Simulation summary

[DFT-HSE06] CsSnSe3 (P-1), As on Se's site, site 2i at 0.19 0.62 0.61: transition level ε(0/-) measured from the VBM = 1.44 eV, transition level ε(0/-) measured down from the CBM = 0.46 eV
[DFT-HSE06] a-Ti33.33O66.67, B in an interstitial position (B_i), arithmetic mean over sites (remark: this method failed its lab check; a learned potential made the glass; the carrier often lies away from the defect): transition level ε(3+/2+) measured from the VBM = 3.32 eV, transition level ε(3+/2+) measured down from the CBM = 0.92 eV, transition level ε(2+/+) measured from the VBM = 3.55 eV, transition level ε(2+/+) measured down from the CBM = 0.69 eV, transition level ε(3+/+) measured from the VBM = 3.43 eV, transition level ε(3+/+) measured down from the CBM = 0.81 eV
[DFT-HSE06] TeSe (P1, No. 1), Cl substituting for Se (ClSe), at (0.5, 0.23, 0.68), Wyckoff 1a (remark: further charges may be stable): transition level ε(+/0) measured from the VBM = 0.67 eV, transition level ε(+/0) measured down from the CBM = 0.35 eV, transition level ε(0/-) measured from the VBM = 0.75 eV, transition level ε(0/-) measured down from the CBM = 0.27 eV
[r²SCAN+U] HgNiGe2O6 (C2/c, No. 15): V_zz(Hg) = -34.5 ×10²¹ V/m², asymmetry parameter of the electric field gradient at Hg = 0.24, Hg NQCC (absolute value) = 323 MHz, Hg NQR frequency ν_NQR (highest line) = 163 MHz
[DFT-r2SCAN] K2SmMoO4(PO4) (Ibca, No. 73), at a temperature of 300 K: median mean free path of heat-carrying phonons = 1.9 nm, median relaxation time τ of the heat carriers = 1.3 ps
[DFT-r2SCAN] Ca2MgGaN (P4/mmm, No. 123): asymmetry parameter of the electric field gradient at Ca = 0.20
[r²SCAN+rVV10] AgAuSn2Te4 (P2/m, No. 10), Au-197 Moessbauer spectrometry: quadrupole splitting ΔE_Q of Au = 0.21 mm/s, V_zz(Au) = 1.97 ×10²¹ V/m², asymmetry parameter of the electric field gradient at Au = 0.35
[DFT-r2SCAN] Ca3Pu2TiN6 (Cm, No. 8): atomic volume = 14.0 Å3/atom
[r²SCAN with spin–orbit coupling] Cr2Ni9Sn (P4/mmm, No. 123): MAE per unit volume = -0.38 MJ/m³, MAE = -0.16 meV per magnetic atom
[r²SCAN+rVV10] Ca6SiN2 (C2/m): minimum calcium–nitrogen bond distance d_min = 2.37 Å, minimum calcium–silicon bond distance d_min = 2.92 Å
[r²SCAN+rVV10] Ca3Au2Sb2 (C2/m, No. 12): V_zz(Au) = 31.3 ×10²¹ V/m², asymmetry parameter of the electric field gradient at Au = 0.32, Au NQCC (absolute value) = 414 MHz, Au NQR frequency ν_NQR (highest line) = 211 MHz
[r²SCAN with spin–orbit coupling] Co2NiIr3 (Cmmm, No. 65): nickel orbital moment m_orb for S ∥ c = 0.012 μ_B